Computed values

Rh4GaSb (Cmcm) by r2SCAN meta-GGA => reflectivity (450 nm) 59 %, reflectivity (550 nm) 64 %, reflectivity (633 nm) 63 %, reflectivity (650 nm) 63 %
Y2WCoSi2C (Cm, monoclinic) by r2SCAN meta-GGA => reflectivity (450 nm) 47 %, reflectivity (550 nm) 46 %, reflectivity (633 nm) 48 %, reflectivity (650 nm) 48 %
Hf3Si (Pm-3n, cubic) by r2SCAN meta-GGA => reflectivity (450 nm) 52 %, reflectivity (550 nm) 57 %, reflectivity (633 nm) 58 %, reflectivity (650 nm) 58 %
Y2Pd4Ga3Ge (P-4m2, tetragonal) by r2SCAN meta-GGA => reflectivity (450 nm) 46 %, reflectivity (550 nm) 59 %, reflectivity (633 nm) 65 %, reflectivity (650 nm) 66 %
CuHg2GaSe4 (I-4, tetragonal) by r2SCAN+rVV10 => reflectivity (450 nm) 28 %, reflectivity (550 nm) 31 %, reflectivity (633 nm) 35 %, reflectivity (650 nm) 36 %
La3RhSn5 (P-62m) by r2SCAN meta-GGA => reflectivity (450 nm) 54 %, reflectivity (550 nm) 50 %, reflectivity (633 nm) 52 %, reflectivity (650 nm) 52 %
Sr6BiO8 (Fm-3m) by r2SCAN meta-GGA => reflectivity (450 nm) 10 %, reflectivity (550 nm) 14 %, reflectivity (633 nm) 11 %, reflectivity (650 nm) 11 %
Mg2SbN (P63/mmc, hexagonal) by r2SCAN meta-GGA => reflectivity (450 nm) 41 %, reflectivity (550 nm) 54 %, reflectivity (633 nm) 47 %, reflectivity (650 nm) 42 %
La2Pd2In3 (C2/m, monoclinic) by r2SCAN meta-GGA => reflectivity (450 nm) 50 %, reflectivity (550 nm) 55 %, reflectivity (633 nm) 60 %, reflectivity (650 nm) 60 %
ordered LaGa0.8Al0.2 (P4/mmm, tetragonal) by r2SCAN meta-GGA => reflectivity (450 nm) 63 %, reflectivity (550 nm) 63 %, reflectivity (633 nm) 58 %, reflectivity (650 nm) 59 %
MgRh2Zn (P4/mmm) by r2SCAN meta-GGA => reflectivity (450 nm) 50 %, reflectivity (550 nm) 47 %, reflectivity (633 nm) 50 %, reflectivity (650 nm) 53 %
TaZn2In (P4/mmm, tetragonal) by r2SCAN meta-GGA => reflectivity (450 nm) 49 %, reflectivity (550 nm) 52 %, reflectivity (633 nm) 46 %, reflectivity (650 nm) 45 %
ZrV2 (P63/mmc) by r2SCAN meta-GGA => reflectivity (450 nm) 59 %, reflectivity (550 nm) 62 %, reflectivity (633 nm) 65 %, reflectivity (650 nm) 64 %
MgHf2Au2 (P4/mbm, tetragonal) by r2SCAN meta-GGA => reflectivity (450 nm) 53 %, reflectivity (550 nm) 53 %, reflectivity (633 nm) 59 %, reflectivity (650 nm) 59 %
AcH2 (Fm-3m) by r2SCAN meta-GGA => reflectivity (450 nm) 41 %, reflectivity (550 nm) 46 %, reflectivity (633 nm) 25 %, reflectivity (650 nm) 22 %
RaTeSe2 (Pm, monoclinic) by r2SCAN+rVV10 => reflectivity (450 nm) 26 %, reflectivity (550 nm) 29 %, reflectivity (633 nm) 32 %, reflectivity (650 nm) 33 %